Simulation summary

crystal, symmetry, system, functional, result, measured
Ba₂YAsO₆, Fm3̄m, temperature: 300, "Boltzmann equation in PET-MAD, on a structure that the potential relaxed and DFT didn't", "mean lattice thermal conductivity at 300 K by the Boltzmann equation in a learned potential 10.51 W/(m K); lattice thermal conductivity in its best direction at 300 K by the Boltzmann equation in a learned potential 10.51 W/(m K); lattice thermal conductivity in its worst direction at 300 K by the Boltzmann equation in a learned potential 10.51 W/(m K); ratio of the best direction's lattice thermal conductivity to the worst's at 300 K by the Boltzmann equation in a learned potential 1.00; mean lattice thermal conductivity with one isotope of each element at 300 K by the Boltzmann equation in a learned potential 10.59 W/(m K); mean width of the phonons, as a share of their frequency, at 300 K by the Boltzmann equation in a learned potential 1.15 %", -
TlInSe₂ (thallium indium diselenide), R3̄m, -, "derived from AMSET without the carriers' screening of phonons (r2SCAN's bands fitted to HSE06's, with spin-orbit coupling), and from the phonons' Boltzmann equation (r2SCAN+rVV10)", peak figure of merit with electrons at 300 K for the calculated lattice 0.20, -
hexagonal palladium silicide, -, -, DFT-r2SCAN, density 9.45 g/cm³; energy above competing phases -102 meV/atom; cohesive energy 4.97 eV/atom; states at Fermi level 0.19 per eV per atom, "density = 9.589 g/cm³ (Fe2P type, X-ray density)"
Sr₃LaCu₂Al₂O₁₀(011) surface, P2₁, -, DFT-r2SCAN, surface energy 1.22 J/m², -
CsRb₅BaSi₈O₂₀, Pm, -, "r2SCAN, from the elastic constants", longitudinal sound speed of a polycrystal 4.35 km/s; shear sound speed of a polycrystal 2.39 km/s; Debye temperature from the elastic constants 300 K, -
Cd₂Sn₃O₈, C2/m, -, DFT-r2SCAN, net magnetic moment 0.00 μB per atom, -
La₈Mg, I4/mmm, -, DFT-PBEsol, net magnetic moment 0.00 μB per atom, -
Te₂Se, P2/c, -, r2SCANh, net magnetic moment 0.00 μB per atom, -